{"formula": "GaN", "case": "F-H pair (F_i–H_i), charge +1, spin 1/2, about C1 symmetry, nucleus: Ga with 4 N at 1.93 to 1.96 Å, 4.32 Å from the atom with the most spin", "xc": "PBEsol on HSE06 geometries", "remark": "a lower, rearranged state exists; the isotropic part lacks core polarization", "isotropic hf interaction constant a of ⁶⁹Ga [MHz]": 21.6, "Ga-69 dipolar hyperfine constant A_dip (A∥ = A_iso + 2A_dip) [MHz]": 6.18}